DFT results

Ga2S3 (R-3c); HSE; calculated smallest direct gap: 1.487 eV [experiment: Ga2S3 (Cc): band gap 3.2 eV]
Hg5Se4Te (Imm2); Stillinger-Weber (force field); lowest optical phonon at the zone centre (negative if imaginary): 35.72 cm⁻¹
NbMoS<sub>3</sub>Se (P3m1); MACE-MPA-0 (machine-learned potential) (remark: doubtful: it includes the strain energy of another functional's geometry); formation energy: -0.9 eV per atom
zinc blende indium phosphide; GGA-PBE; calculated smallest direct gap: 0.435 eV [experiment: band gap 1.34 eV (zincblende, 300 K, direct)]